When trigonal Fe₃Co₂Ni [P3̄m1] is calculated with PET-OMat-S (machine-learned potential) (remark: without LO-TO splitting), the highest zone-center phonon is 253 cm⁻¹.

We ran DFT (LDA) on cubic Pt₃In [Pm3̄m] (constrained to the Ag₃In lattice) and found that its density of states within about 0.2 eV of the Fermi level is 0.884 states/eV per atom and its mean Fermi velocity is 3.494 10⁵ m/s.

We ran DFT (LDA) on tetragonal NiSe (nickel(II) selenide) [P4₂/mmc] (remark: doubtful: the average over energy may be far from the value at the Fermi level itself, and can even change the other way) and found that its density of states within about 0.2 eV of the Fermi level is 0.685 states/eV per atom.

When trigonal Bi₂MnGeTe₅ [P3m1] is calculated with DFT-r2SCAN, the magnetic moment is 0.56 μB per atom.